First-principles data

According to r2SCAN, ErAu3 in Pmmn, orthorhombic has a Tc for a Coulomb pseudopotential of 0.10 with 4f moments neglected of 0.10 K and a Tc for a Coulomb pseudopotential of 0.16 with 4f moments neglected of 0.00 K. At the r2SCAN level, DyZn2 in Imma, orthorhombic shows a Tc for a Coulomb pseudopotential of 0.10 with 4f moments neglected of 1.3 K and a Tc for a Coulomb pseudopotential of 0.16 with 4f moments neglected of 0.37 K. According to r2SCAN, SmNiSi2 in Cmcm has a Tc for a Coulomb pseudopotential of 0.10 with 4f moments neglected of 0.74 K and a Tc for a Coulomb pseudopotential of 0.16 with 4f moments neglected of 0.00 K. At the r2SCAN level, DyZn12 in I4/mmm shows a Tc for a Coulomb pseudopotential of 0.10 with 4f moments neglected of 0.00 K and a Tc for a Coulomb pseudopotential of 0.16 with 4f moments neglected of 0.00 K.